First-principles data

crystal	symmetry	case	theory	binding energy (positive if they attract) (Fermi level at the host's own trapped hole's level) [eV]	binding energy (positive if they attract) (Fermi level at mid-gap) [eV]	binding energy (positive if they attract) (between neutral defects) [eV]
monoclinic HfO2	P2_1/c, #14	substitutional lutetium on the hafnium site adjacent to substitutional tungsten on the hafnium site (Lu_Hf–W_Hf)	HSE06	0.07	0.53	3.31